DFT results

With dielectric-dependent PBE0, we obtain for the GaN–a-Hf2Ta2O9 interface (remark: a learned potential made the glass) a theoretical energy gap of the insulator of 5.88 eV.
With r²SCAN+rVV10, we obtain for a bcc Na (110)/cubic Ta3Al2C (110) junction a W_sep of 1.29 J/m^2, a shortest distance across the interface of 2.76 Å and an interfacial contact potential of -1.33 eV.